Computed values

DFT-r2SCAN run on tetragonal scheelite VBiO4 (space group I4_1/a, No. 88) finished: D_calc = 7.06 g/cm3, E_hull (compound itself excluded from the hull) = -61 meV atom⁻¹, cohesive energy = 5.17 eV per atom [experimental value: VBiO4 (pucherite, Pbcn): density 6.63 g/cm³ (calculated from unit cell, X-ray)]
DFT-r2SCAN run on HgLi8 (space group I4/mmm, No. 139) finished: D_calc = 2.48 g/cm3, E_hull (compound itself excluded from the hull) = 5 meV atom⁻¹, cohesive energy = 1.58 eV per atom, D(EF) = 0.41 per eV per atom